ZrSnTe (No. 129) | AM05 | DOS near E_F (about ±0.2 eV): 0.259 states/eV per atom
rock-salt InSe (No. 225) | PBEsol | DOS near E_F (about ±0.2 eV): 0.482 states/eV per atom
AuIn2 (No. 225) | rSCAN | DOS near E_F (about ±0.2 eV): 0.337 states/eV per atom
Ru9Pt (No. 187) | optB88-vdW | DOS near E_F (about ±0.2 eV): 0.894 states/eV per atom
Pd5Ge2Si3 (C2/m), at 6 GPa | r²SCAN+SOC (remark: doubtful: the average over energy may be far from the value at the Fermi level itself, and can even change the other way) | DOS near E_F (about ±0.2 eV): 0.300 states/eV per atom
TiZr2VN4 (No. 99) | PBE | DOS near E_F (about ±0.2 eV): 0.572 states/eV per atom | near-E_F spin polarization: 28.18 % | largest local magnetic moment (spin contribution): 1.191 μ_B
B31 NiSi, at p = 4 GPa | r2SCAN | DOS near E_F (about ±0.2 eV): 0.250 states/eV per atom | melting point: 1344 K; vs observed: NiSi (MnP type, Pnma) at ambient pressure: melting point 992 °C
InBNSb (No. 160), +1.5% axial strain along [11-20] at fixed cross-section | PBEsol | DOS near E_F (about ±0.2 eV): 0.128 states/eV per atom | strain-induced change in total energy: 2.075 meV atom⁻¹ | σ (uniaxial, tension positive): 2.578 GPa